crystalline Tc3Ta on amorphous HfO2 with 2 O/nm² between them by DFT-r2SCAN (remark: a learned potential made the glass) => Φm,vac (separated metal slab) 4.827 eV, W_sep (unrelaxed) 3.473 J m-2
Nb₃Sb/a-ZrO₂ by DFT-r2SCAN (remark: a learned potential made the glass) => Φm,vac (separated metal slab) 3.949 eV, W_sep (unrelaxed) 1.294 J m-2
crystalline Nb₃Ni/a-HfO₂, with 4.5 O/nm² at the interface by DFT-r2SCAN (remark: a learned potential made the glass) => Φm,vac (separated metal slab) 4.619 eV, W_sep (unrelaxed) 3.361 J m-2
crystalline Ta₃Ir/a-ZrO₂, with 2 O/nm² at the interface by DFT-r2SCAN (remark: a learned potential made the glass) => Φm,vac (separated metal slab) 4.647 eV, W_sep (unrelaxed) 3.835 J m-2